First-principles data

compound, symmetry, case, theory, remark, result
Ni₂Zr₃Ge₄ (010) surface, C2/m, film thickness 8.0 Å, HSE06, doubtful: it includes the strain energy of another functional's geometry, surface formation energy 1.65 J m-2
InGa3P4, Amm2, "Te substituting for P (next to 4 Ga), 1 in 16", HSE06, "doubtful: the run may have ended in a false, metastable or unconverged electronic or spin state", calculated max. energy gap near EF 1.821 eV